Calculated properties

With DFT (r2SCAN), we obtain for the (1 0 0) surface of NiSc2Si6 [Cmmm, orthorhombic] (NM calculation) a work function Φ of 4.39 eV.

Calculations on the (1 1 0) surface of Ga3CuNd2 [Imm2, orthorhombic] with DFT (r2SCAN) yield a work function Φ of 3.67 eV.

With DFT (r2SCAN), we obtain for the (2 1 1) surface of GaBa3O [Pm-3m, cubic] a work function Φ of 2.22 eV.

With DFT (r2SCAN), we obtain for the (1 1 6) surface of Al4NiSc2Ge2 [I4/mmm, tetragonal] (NM calculation) a work function Φ of 4.19 eV.

With DFT (r2SCAN), we obtain for the (010) surface of PtIn [C2/m] a work function Φ of 4.60 eV.

With DFT (r2SCAN), we obtain for the (0001) surface of Ta6In3C4 [P-6m2] a work function Φ of 4.09 eV.

Calculations on the (010) surface of SrCaNi [Cmcm] (no spin) with r²SCAN+rVV10 yield a work function Φ of 2.66 eV.

With DFT (r2SCAN), we obtain for the (331) surface of Heusler ScPd2Sn [Fm-3m] a work function Φ of 4.32 eV.

Calculations on the (1 0 0) surface of Al8Cu6PbCaO24 [Pm-3, cubic] with DFT (r2SCAN) yield a work function Φ of 5.70 eV.

Calculations on the (1 0 -1) surface of CoHf3Si3 [C2/m, monoclinic] with DFT (r2SCAN) yield a work function Φ of 3.83 eV.

With DFT (r2SCAN), we obtain for the (1 1 6) surface of Sn3Ni4Zr3 [I-4m2, tetragonal] (NM calculation) a work function Φ of 4.11 eV.

With DFT (r2SCAN), we obtain for the (1 0 1) surface of AlAuPt2 [P4/mbm, tetragonal] a work function Φ of 5.04 eV.